We ran HSE06 on Rb2SrCaAsP [Pm] and found that its shortest distance from As to its first shell of neighbours is 3.042 Å and its longest distance from As to its first shell of neighbours is 3.433 Å. We ran HSE06 on Sr2AuAsO6 [C2/m] and found that its shortest distance from As to its first shell of neighbours is 1.770 Å and its longest distance from As to its first shell of neighbours is 1.898 Å. We ran r2SCAN on In4NP2As [Pm] and found that its shortest distance from As to its first shell of neighbours is 2.609 Å and its longest distance from As to its first shell of neighbours is 2.683 Å. We ran HSE06 on InAl3P2SbAs [Cm] and found that its shortest distance from As to its first shell of neighbours is 2.447 Å and its longest distance from As to its first shell of neighbours is 2.484 Å.